Calculated properties

- NiTeSe in P3m1, substitutional Cl impurity at the Te site, 1 in 9: DFT-LDA (remark: doubtful: it includes the strain energy of another functional's geometry) substitution energy -0.5 eV
- Ga3B2As5 in Cm, neutral native B interstitial, 30-atom cell: GGA-PBEsol largest shift of a host atom 0.940 Å
- silica in Pna21, (010) surface, 7.1 Å film: GGA-PBE electron affinity 4.4 eV; vs measured: SiO2 (amorphous): electron affinity 0.9 eV (298 K)
- ordered Sc0.5In0.5N in P4/mmm: DFT-LDA theoretical smallest direct gap 0.962 eV
- PbSnS2 in Pmc21, (110) surface, 11.9 Å film: GGA-PBE surface energy 0.2 J/m²
- FeNi5Ga2N2 in I4/mmm, substitutional In impurity at the Ni site (site 1 of 2), 20% In: GGA-PBE density of states within about 0.4 eV of the Fermi level 0.576 states/eV per atom, spin polarisation near the Fermi level -3.60 %, net spin moment of the cell 1.902 μB, largest spin moment on one atom 1.905 μB
- BaPbS2 in R-3m, (11-20) surface, 6.5 Å film: GGA-PBEsol mean distance to the nearest neighbour 2.950 Å, distance between the film's outermost nuclei 4.436 Å, shortest distance between two atoms 2.842 Å
- B2 ScAg in Pm-3m, (110) surface, 9.7 Å film: r2SCAN+rVV10 density of states within about 0.2 eV of the Fermi level 0.971 states/eV per atom
- CuSnO2 in P4/nmm, (100) surface, 3.8 Å film: GGA-PBE work function 4.4 eV
- perovskite BaZrS3 in Pnma, Cl substituting for S (4-fold site), 8.33% Cl: GGA-PBEsol lattice constant a 7.055 Å, lattice constant b 9.953 Å, lattice constant c 6.941 Å, mean distance from the doped site to its 2 nearest neighbours 2.638 Å, change in volume per atom 0.106 %
- Au6SnGe in Pmm2, Sb substituting for Sn, 1 in 4: PET-OMAD-S (machine-learned potential) substitution energy 0.5 eV
- ZrMo2N3 in Cmc21, (010) surface, 22.5 Å film: GGA-PBEsol work function 4.1 eV
- ordered Cd0.5Zn0.5S in P3m1, substitutional Se impurity at the S site (next to 1 Cd and 3 Zn), 1 in 18: r²SCAN lattice constant a 3.978 Å, lattice constant c 6.591 Å, mean distance from the doped site to its 4 nearest neighbours 2.522 Å, change in volume per atom 0.840 %
- CoNiSi4 in R-3m: GGA-PBEsol formation energy -0.6 eV per atom
- disilicon dinitride oxide, (010)-oriented slab, about 8 Å thick, with Sb for the outermost N: PBE+D3 electron affinity 2.7 eV
- Ca2P in R-3m, (11-20) surface, 10.4 Å film: GGA-PBEsol work function 3.0 eV
- NaAg2 in Fd-3m: r²SCAN density of states within about 0.4 eV of the Fermi level 0.276 states/eV per atom
- aluminum monosulfide in P63mc, substitutional Sb impurity at the S site (site 1 of 4), 1 in 24: PBE+D3(BJ) (remark: doubtful) theoretical widest gap near the Fermi level 0.318 eV
- pyrite-type zinc diselenide, (110) surface, 6.6 Å film: GGA-PBEsol mean distance to the nearest neighbour 2.434 Å, distance between the film's outermost nuclei 6.382 Å, shortest distance between two atoms 2.402 Å
- Ta4InTe4Se4 in F-43m, (001) surface, 16.5 Å film: GGA-PBEsol density of states within about 0.2 eV of the Fermi level 0.444 states/eV per atom
- B12P6As3BiSb2 in Pm: r²SCAN formation energy 0.0 eV per atom
- KO3Cl phase II in R3m, (11-20) surface, 17.1 Å film: SevenNet-0 (machine-learned potential) surface energy 0.1 J/m²
- Mg2Cd4Se3Te3 in P3m1: GGA-PBEsol theoretical widest gap near the Fermi level 0.542 eV, theoretical gap between filled and empty levels 0.542 eV
- defect chalcopyrite CdAl2Te4 in I-4, Sb substituting for Cd, 1 in 5: PBE+D3(BJ) theoretical widest gap near the Fermi level 0.979 eV, theoretical gap between filled and empty levels 0.209 eV
- YCI, isolated sheet: revPBE work function 4.3 eV
- BiSbTe3 in P2/m, isolated sheet, 2 layers: PBE+D3(BJ) (remark: doubtful) cleavage energy 0.4 J/m²
- HfTa2C3 in P-3m1, (10-10) surface, 11.0 Å film: WC work function 4.2 eV
- KRbSn2O3 in R-3m, neutral Sn vacancy, 28-atom cell: DFT-LDA (remark: doubtful) net spin moment of the cell 0.021 μB
- MgPtO2 in R-3m, (11-20) surface, 8.9 Å film: WC (remark: doubtful: it includes the strain energy of another functional's geometry) surface energy 1.2 J/m²
- ordered Ge0.5Si0.5C in R3m, substitutional Ga impurity at the Si site, 1 in 7: GGA-PBE substitution energy 0.7 eV
- Al2Ga4P3As3 in Cm: GGA-PBE formation energy -0.4 eV per atom
- NbVN2 in Pmm2, substitutional Ta impurity at the vanadium site, 1 in 8: GGA-PBE lattice constant a 2.790 Å, lattice constant b 2.880 Å, lattice constant c 4.969 Å, mean distance from the doped site to its 6 nearest neighbours 2.172 Å, change in volume per atom 1.522 %